DFT results

substrate-free Hf0.5Zr0.5O2 film 6 cation layers thick, cut parallel to the (101) plane of the tetragonal P42/nmc crystal, indexed on a 3.6 × 3.6 × 5.2 Å cell, Hf and Zr in alternate planes, bare, doped with 1 La for Hf and 1 F for O per 45 Å² cell, dopants in the second cation layer by LDA on r²SCAN+rVV10 geometries (remark: the same calculation in r2SCAN+rVV10 missed its lab check; includes a move of the F to the surface; the doped film is only metastable with the dopants in the middle) → segregation energy, E(La at site) − E(La at slab centre) -0.278 eV per La